DFT results

Compound, Symmetry, Case, Theory, Result
CoRu3WSi5, No. 99, (001)-plane biaxial strain: -1.2%, r2SCAN meta-GGA, lattice parameter a 2.876 Å; length of lattice vector c 14.66 Å; density 9.396 g/cm3; average nearest-neighbor distance 2.488 Å; shortest Ru–neighbor distance in the first coordination shell 2.507 Å; longest center-to-vertex distance in the Ru coordination polyhedron 3.099 Å
Mg4Ta4FeRu3Ni4, P-43m, -, r2SCAN+rVV10, D(E) averaged from about 0.4 eV below to about 0.4 eV above EF 0.629 states/eV per atom